{"formula": "orthorhombic Cu2GeSe3", "sg": "Imm2", "xc": "r2SCAN meta-GGA", "DOS within ~0.2 eV of E_F [states/eV per atom]": 0.148}
{"formula": "MoSSe", "sg": "P-6m2, hexagonal", "case": "Sb atom occupying a Se lattice site, 1-in-8 replacement", "xc": "DFT-LDA", "remark": "doubtful", "net spin magnetic moment per cell [Bohr magnetons]": 0.058, "maximum spin magnetic moment on a single atom [Bohr magnetons]": 0.006}
{"formula": "Sc2YN3", "sg": "C2/m, monoclinic", "case": "neutral missing Sc atom (site 1 of 3), 24-atom simulation cell", "xc": "DFT-LDA", "remark": "doubtful: the moment doesn't fit the electron count, so bands are partly filled on this k-mesh", "net spin magnetic moment per cell [Bohr magnetons]": 1.554, "maximum spin magnetic moment on a single atom [Bohr magnetons]": 0.172}
{"formula": "ZrSi3O8", "sg": "P3, trigonal", "case": "neutral missing O atom (site 3 of 4), 36-atom simulation cell", "xc": "DFT (PBE)", "computed maximum gap around the Fermi energy [eV]": 4.899, "computed electronic gap between occupied and empty levels [eV]": 4.899}
{"formula": "ordered NbSSe0.5Te0.5", "sg": "P3m1, trigonal", "case": "neutral missing Se atom, 24-atom simulation cell", "xc": "PBE+D3(BJ)", "average nearest-neighbor outward relaxation at the defect site [Å]": 0.193, "greatest distance moved by any host atom [Å]": 0.261}
{"formula": "HfZr2SiO8", "sg": "Cmm2, orthorhombic", "case": "neutral missing Zr atom (site 2 of 2), 24-atom simulation cell", "xc": "HSE06 hybrid DFT", "computed maximum gap around the Fermi energy [eV]": 2.056, "computed electronic gap between occupied and empty levels [eV]": 0.000, "net spin magnetic moment per cell [Bohr magnetons]": 3.998, "maximum spin magnetic moment on a single atom [Bohr magnetons]": 0.742}
{"formula": "Ge3SnSi2N8", "sg": "Pm", "xc": "DFT (PBEsol)", "compression modulus [GPa]": 183}
{"formula": "Hf2CSi", "sg": "Pmn21, orthorhombic", "case": "(100) facet, film 9.6 angstroms in thickness", "xc": "DFT (PBEsol)", "DOS within ~0.2 eV of E_F [states/eV per atom]": 0.392}
{"formula": "NbSiC2", "sg": "P63mc, hexagonal", "xc": "DFT-LDA", "remark": "without LO-TO splitting", "ω_max(Γ) [cm-1]": 723}
{"formula": "A15 Ta3Au", "sg": "Pm-3n", "experiment": "a = 5.224 Å (A15)", "xc": "DFT (PBEsol)", "crystallographic density D_x [g/cm^3]": 17.71, "mean nearest-neighbour distance [Å]": 2.665, "lattice constant a [Å]": 5.176, "mean bond length at the Ta site for 14-fold coordination [Å]": 3.008}
{"formula": "ZrB12 (zirconium dodecaboride)", "sg": "Fm-3m, cubic", "case": "(001) facet, film 3.7 angstroms in thickness", "xc": "r2SCAN meta-GGA", "remark": "doubtful: it includes the strain energy of another functional's geometry", "surface energy per unit area [J/m^2]": 3.85}
{"formula": "Sn2Pb2P2BrCl", "sg": "P2/m", "xc": "DFT (PBE)", "compression modulus [GPa]": 40}
{"formula": "Ti2FeP2Cl2", "sg": "P1, triclinic", "case": "Se atom occupying a P lattice site (4-fold site), 1-in-8 replacement", "xc": "r2SCAN meta-GGA", "remark": "doubtful: it includes the strain energy of another functional's geometry", "substitution energy E_sub [eV]": -3.03}
{"formula": "Cu4ScY3", "sg": "Im-3m, cubic", "xc": "WC", "remark": "doubtful: it includes the strain energy of another functional's geometry", "alloy formation enthalpy from the Pm-3m parent compounds YCu and ScCu [meV per atom]": 21.75}
{"formula": "MoW2N3", "sg": "Amm2, orthorhombic", "xc": "DFT-LDA", "DOS within ~0.4 eV of E_F [states/eV per atom]": 0.533}
{"formula": "RuWO4", "sg": "Cmmm, orthorhombic", "xc": "PW91", "lowest optical phonon frequency at Γ (imaginary shown as negative) [cm-1]": 120.5}